Calculated properties

[r2SCAN+rVV10, from the optical spectrum] shandite-type Ni3Pb2Se2 (space group R-3m): plasma frequency ω_p of the free electrons = 2.45 eV
[r2SCAN, from the optical spectrum] BaPtSi (space group P213): plasma frequency ω_p of the free electrons = 2.46 eV
[PBEsol, from the optical spectrum] NiGeSe (space group F4̄3m), wavelength: 633, thickness: 10: plasma frequency ω_p of the free electrons = 2.00 eV
[r2SCAN, from the optical spectrum] Hf₃CN₂ (space group P3̄m1): plasma frequency ω_p of the free electrons = 7.42 eV
[r2SCAN, from the optical spectrum] Li₂BaBi₂ (space group I4/mmm), wavelength: 633, thickness: 10: plasma frequency ω_p of the free electrons = 4.36 eV
[r2SCAN, from the optical spectrum] Sr₃Cu₂O₄Br₂ (space group I4/mmm): plasma frequency ω_p of the free electrons = 2.93 eV
[r2SCAN+rVV10, from the optical spectrum] BaMg4Pt (space group Cmcm): plasma frequency ω_p of the free electrons = 3.69 eV
[PBE, from the optical spectrum] ordered LiIn₀.₅Al₀.₅ (space group F4̄3m), wavelength: 250, thickness: 10: plasma frequency ω_p of the free electrons = 3.10 eV
[r2SCAN, from the optical spectrum] AcCu₂Al₂ (space group I4/mmm): plasma frequency ω_p of the free electrons = 5.26 eV
[r2SCAN+rVV10, from the optical spectrum] ThSiSe (space group I4/mmm): plasma frequency ω_p of the free electrons = 2.96 eV
[r2SCAN, from the optical spectrum] Pt₂ZnGe₂ (space group P3̄m1): plasma frequency ω_p of the free electrons = 5.44 eV
[r2SCAN+rVV10, from the optical spectrum] NbSeS₂ (space group P2₁/m): plasma frequency ω_p of the free electrons = 4.70 eV
[r2SCAN+rVV10, from the optical spectrum] RbYI₃ (space group P6₃/mmc): plasma frequency ω_p of the free electrons = 2.08 eV
[r2SCAN, from the optical spectrum] SrTl₅ (space group P6̄2m): plasma frequency ω_p of the free electrons = 4.95 eV
[r2SCAN+rVV10, from the optical spectrum] SrCaInN (space group Cmcm): plasma frequency ω_p of the free electrons = 2.56 eV
[r2SCAN, from the optical spectrum] Sr₂GaSn (space group Amm2), wavelength: 633, thickness: 10: plasma frequency ω_p of the free electrons = 2.17 eV